Simulation summary

## cubic Al3GaP4 [#215], point defect Nb_Ga, chemically ordered alloy
DFT-r2SCAN results
distance from the Nb atom to its nearest neighbour, P (charge +2): 2.41 Å
displacement of the Nb atom from the lattice site (charge +2): 0.02 Å
distance from the Nb atom to its nearest neighbour, P (charge +1): 2.45 Å
displacement of the Nb atom from the lattice site (charge +1): 0.01 Å
distance from the Nb atom to its nearest neighbour, P (charge 0): 2.48 Å
displacement of the Nb atom from the lattice site (charge 0): 0.01 Å